Simulation summary

## (101) surface of α-cristobalite SiO₂ with a single-silanol density of 4.9 nm⁻², surface O atom (bonded to H and Si, and to Al of the adsorbate; 0.1 Å below the adsorbate-free surface's top heavy atom) beside the adsorbed product of the step O-H* + AlMe2(OiPr) → O-AlMe(OiPr)* + CH4, coverage 0.61 per nm²
r2SCAN on r2SCAN+rVV10 geometries results
remark: the product may have lower forms
Q_Bader of O (ground state): -1.52 e
Bader charge on O in the core-hole state, including the charge of the hole: -1.06 e